Calculated properties

Rb$_2$Li$_2$SiO$_4$ [C2/m] was studied in PBEsol, where its B$_0$ equals 75 GPa. Within PBEsol, ScZnInO$_4$ [Imma] (remark: without LO-TO splitting) is found to have a highest phonon wavenumber at q = 0 (without LO–TO splitting) of 599 cm-1. Within PET-OMat-S+D3(BJ) (machine-learned potential), Mg$_2$CaI$_6$ [C2/m] is found to have a cell volume per atom of 35.7 Å3/atom. Within PBEsol, Hg$_3$MgS$_4$ [P-43m] is found to have an electron effective mass m* of 0.05 m_0. Within HSE06, LaCuAuGe$_2$ [I-4m2] is found to have a computed bandgap energy of 0.00 eV. In$_3$Ga$_5$P$_2$As$_6$ [R3m] (+1.6% biaxial strain in the (0001) plane, other dimensions held) was studied in mBEEF (remark: doubtful: the gap is so narrow that the bands may be crossed or inverted), where its computed lowest direct bandgap equals 0.136 eV. SnAg2BeS4 [I-4, #82] was studied in r²SCAN, where its static k value equals 9.5. Sc$_6$CuAuIn$_4$ [I4/mmm] (-3% biaxial strain in the (001) plane) was studied in MACE-MPA-0 (machine-learned potential), where its lowest optical phonon frequency at Γ (imaginary shown as negative) equals 39.27 cm-1.